First-principles data

| Formula | System | Theory | Remark | log10 of the reverse-reaction rate per second with zero-point vibrational energy correction, 125 °C | log10 of the reverse-reaction rate per second with zero-point vibrational energy correction, 400 °C |
|---|---|---|---|---|---|
| normal Al-O bond in the near-interface region of Al2O3 on Si(001) | 1.8 Å into the amorphous Al2O3 from interface 1, the upper (001) face of Si against Al2O3, total charge 0, reaction: Al-O + H2O → Al-OH + H-O | HSE06 + transition-state theory with a kT/h prefactor | one path at one site in one model; an end point may not be fully relaxed; more than one step, with one saddle converged; not checked against measurements | 2.5 | 7.0 |
| As_2O≡Ga• near Al2O3 on cation-terminated In0.5Ga0.5As(001) | 0.5 Å into the In0.5Ga0.5As from interface 1, the upper cation-terminated (001) face of In0.5Ga0.5As against Al2O3, total charge 0, reaction: Ga-H + H2O → Ga-OH + H2 | r2SCAN + transition-state theory with a kT/h prefactor | one path at one site in one model; the products have a lower arrangement; not checked against measurements | -2.4 | 4.1 |